First-principles data

Within LMBJ, Ta2O5 (P-1) (remark: doubtful) is found to have a harmonic average of the effective mass of holes over crystal directions of 3.572 m_0. Within WC, SrBa2PbTe4 (P2/m) is found to have a harmonic average of the effective mass of holes over crystal directions of 0.503 m_0. Within r2SCAN meta-GGA, Cs6RbKCu4P4 (Cm) is found to have a harmonic average of the effective mass of holes over crystal directions of 1.158 m_0. Within r2SCAN meta-GGA, Cu2ZrTe3 (Imm2) is found to have a harmonic average of the effective mass of holes over crystal directions of 0.454 m_0.